Bi4Ca2HfY (#10) | r²SCAN+rVV10 | Y 4d electron count per atom (filled states) 2.0 | Hf 5d electron count per atom (filled states) 2.7 | Bi 6s electron count per atom (filled states) 1.7 | centroid of the occupied Bi 6s PDOS (EF = 0) -10.35 eV | Bi 6p electron count per atom (filled states) 4.1 | centroid of the occupied Bi 6p PDOS (EF = 0) -1.76 eV
CrGeOS (#44) | r²SCAN+rVV10 | O 2p electron count per atom (filled states) 4.9 | centroid of the occupied O 2p PDOS (EF = 0) -5.59 eV | S 3p electron count per atom (filled states) 4.6 | centroid of the occupied S 3p PDOS (EF = 0) -4.50 eV
ClCsPaTe2 (#11) | r²SCAN+rVV10 | largest sphere-integrated spin magnetic moment 0.96 Bohr magnetons
Fe7Pt6 (#166) | DFT-r2SCAN | net magnetization 1.71 Bohr magnetons per atom
Na4O8Pt3 (#166) | DFT-r2SCAN | me* 1.40 m₀
Ge3La2SiZn4 (#115) | DFT-r2SCAN | absorption cross section per particle volume (C_abs/V) for a small sphere immersed in water, 400 to 700 nm 11 μm²/μm³ | absorption cross section per particle volume (C_abs/V) for a small sphere immersed in water, 700 to 1350 nm 4.2 μm²/μm³
In2ScTe4Y (#10) | r²SCAN+rVV10 | elastic modulus c44 32.1 GPa | elastic modulus c55 31.7 GPa | elastic modulus c66 24.3 GPa | elastic modulus c15 -13.3 GPa | elastic modulus c25 13.5 GPa | elastic modulus c35 0.0 GPa
Ga12Mg17 (#217) | DFT-r2SCAN | reflectivity at 450 nm 83 % | reflectivity at 550 nm 83 % | reflectivity at 633 nm 82 % | reflectivity at 650 nm 82 %